Calculated properties

Formula, System, Method, Remark, Result
amorphous oxide with a metal composition of In:Ga:Zn = 2:1:1, "O atom (bonded to 2 In and 1 Ga; 3.26 Å from the defect) at an O vacancy holding one H (charge +1; as H on metal; the missing O was bonded to 3 In and 1 Zn; nearest metals Zn at 1.9 Å, In at 2.1 Å, In at 2.5 Å, In at 2.6 Å and Zn at 3.5 Å)", HSE06 on r2SCAN geometries, such values missed their lab check; a learned potential made the glass, ¹⁷O C_Q 5.13 MHz
"InGaZnO4 (amorphous, low density, 4.75 g/cm³)", "O atom (bonded to 3 Ga; to 2 Ga and 1 Zn without the defect; 3.89 Å from the defect) at interstitial H (charge +1; as a hydroxyl; nearest metals Zn at 2.4 Å, Zn at 2.4 Å, Ga at 2.7 Å, In at 2.9 Å and Zn at 3.4 Å)", r2SCAN, "such values missed their lab check; a learned potential made the glass; the sign means little, as η is near 1", ¹⁷O C_Q -5.06 MHz; asymmetry parameter η of the electric field gradient tensor 0.95
amorphous Ga2O3, "O atom (bonded to 3 Ga; 2.51 Å from the defect) at an O vacancy holding two H (charge 0; as two H on metals; the missing O was bonded to 3 Ga; nearest metals Ga at 1.6 Å, Ga at 1.8 Å, Ga at 2.7 Å, Ga at 2.8 Å and Ga at 3.4 Å)", r2SCAN, such values missed their lab check; a learned potential made the glass, ¹⁷O C_Q 4.50 MHz; asymmetry parameter η of the electric field gradient tensor 0.65
amorphous oxide with a metal composition of In:Ga:Zn = 2:1:3, "O atom (bonded to 2 In and 2 Zn; 2.66 Å from the defect) at an O vacancy (charge +2; the missing O was bonded to 1 In, 1 Ga and 2 Zn; nearest metals Zn at 2.1 Å, Zn at 2.1 Å, In at 2.4 Å, Ga at 2.6 Å and In at 3.0 Å)", LAK on r2SCAN geometries, such values missed their lab check; a learned potential made the glass, ¹⁷O C_Q -2.23 MHz
amorphous oxide with a metal composition of In:Ga:Zn = 5:1:6, "O atom (bonded to 2 In and 2 Zn at 1.93 to 2.44 Å), defect-free, quenched sample 3", r2SCAN, such values missed their lab check; a learned potential made the glass, ¹⁷O C_Q 2.50 MHz; asymmetry parameter η of the electric field gradient tensor 0.62
amorphous oxide with a metal composition of In:Ga:Zn = 1:1:4, "O atom (bonded to 1 Ga and 3 Zn; 3.43 Å from the defect) at an O vacancy holding one H (charge -1; as H on metal; the missing O was bonded to 4 Zn; nearest metals Zn at 1.5 Å, Zn at 1.7 Å, In at 2.1 Å, Zn at 2.7 Å and Zn at 3.3 Å)", HSE06 on r2SCAN geometries, "such values missed their lab check; a learned potential made the glass; it may ionize in a larger cell; metals trap two of the electrons, and in HSE06 such forms are almost never as stable as charge +1", ¹⁷O C_Q -2.35 MHz
amorphous In-Ga-Zn oxide (In:Ga:Zn = 1:3:6), "O atom (of a hydroxyl; neighbours Zn at 1.93 Å (which has 4 O), Zn at 1.98 Å (4 O); H at 0.980 Å; 0.98 Å from the defect) at interstitial H (charge -1; as a hydroxyl; nearest metals Zn at 2.4 Å, Zn at 2.5 Å, Zn at 2.6 Å, Ga at 2.6 Å and Zn at 3.0 Å)", r2SCAN, "such values missed their lab check; a learned potential made the glass; metals trap two of the electrons, and in HSE06 such forms are almost never as stable as charge +1; includes a lasting rearrangement of the glass", ¹⁷O C_Q 5.91 MHz; asymmetry parameter η of the electric field gradient tensor 0.71
amorphous oxide with a metal composition of In:Ga:Zn = 3:1:2, "O atom (bonded to 2 In, 1 Ga and 1 Zn at 1.87 to 2.57 Å), defect-free, quenched sample 7", r2SCAN with semicore states, "such values missed their lab check; a learned potential made the glass; the sign means little, as η is near 1", ¹⁷O C_Q -2.61 MHz